First-principles data

PET-OMat-S (machine-learned potential) predicts that Ge2 Mn1 Ni1 Sr1 (space group F222) (F222 order) has a polycrystalline shear wave velocity of 2.387 km s⁻¹ and a θ_D from the mean sound velocity of 295.3 K.

HSE06 gives Ag1 Ca1 Co1 Si2 (space group I-4m2) a polycrystalline shear wave velocity of 3.256 km s⁻¹ and a θ_D from the mean sound velocity of 411.4 K.

SevenNet-l3i5 (machine-learned potential) predicts that Cd1 Li2 S2 Se2 Si1 (space group Pc) has a polycrystalline shear wave velocity of 2.095 km s⁻¹ and a θ_D from the mean sound velocity of 246.1 K.

PBEsol gives Al4 Mn2 Sc1 (space group I4/mmm) a polycrystalline shear wave velocity of 4.243 km s⁻¹ and a θ_D from the mean sound velocity of 571.0 K.